| Formula | System | Method | Remark | Result |
|---|---|---|---|---|
| hydroxylated m-ZrO2(-111) slab with 4.5 bridge-bonded OH per nm² of surface | O atom (bonded to C, and to Zr of the surface) of intact adsorbed benzaldehyde, coverage 0.75 per nm² | r²SCAN+rVV10 | a bond of the surface opens | internuclear distance of the oxygen-carbon bond 1.33 Å; adsorbate–substrate bond distance d(O–Zr) 2.08 Å; height relative to the topmost heavy atom of the surface before adsorption 0.8 Å |
| amorphous oxide of Ga and Zn in the atomic ratio 2:1 | O atom (bonded to 2 Ga and 1 Zn; 2.92 Å from the defect) at an O vacancy holding one H (charge -1; as H on metal; the missing O was bonded to 3 Ga; nearest metals Ga at 1.5 Å, Ga at 1.7 Å, Ga at 2.1 Å, Zn at 3.6 Å and Ga at 3.6 Å) | DFT (r2SCAN) | not checked against measurements; a learned potential made the glass; metals trap two of the electrons; without the cell's charged background, about 0.2 eV higher per unit of positive charge; with the core hole its sign may differ | initial-state contribution to the O 1s binding energy shift from the average over O atoms in the defect-free film -0.59 eV; O 1s binding energy shift in the initial-state approximation, relative to the same atom without the defect -0.15 eV |
| α-cristobalite SiO2(101) with 4.9 single silanols per nm² | surface O atom (bonded to Si, and to Zn of the adsorbate; 0.3 Å below the adsorbate-free surface's top heavy atom) beside the adsorbed product of the step O-ZnMe* + H → O-Zn(CH2)* + H2 (earlier: ZnMe2 binds at O-H and loses Me as CH4), coverage 0.61 per nm² | r²SCAN ΔSCF on r²SCAN+rVV10 geometries | its lab check passed, but had no case like this; the product may have lower forms | binding energy E_b of the oxygen 1s level with respect to the vacuum level of the surface without adsorbates (calibrated to one measured line) 536.73 eV; O 1s CLS relative to the substrate component -1.24 eV; ΔBE_initial(O 1s) vs. substrate peak -0.78 eV; final-state term of ΔE_B(O 1s) relative to the substrate peak -0.46 eV |
| bare 4H-SiC(11-20) | Cl atom (in ClH2Si; bonded to Si, and to Si of the surface) of reacted SiH2Cl2 (split into ClH2Si (on C and Si) and Cl (on Si)), coverage 0.93 per nm² | HSE06 ΔSCF on r²SCAN+rVV10 geometries | its lab check passed, but had no case like this; other products may be lower | binding energy E_b of the chlorine 2p3/2 level with respect to the vacuum level of the surface without adsorbates (calibrated to one measured line) 206.03 eV |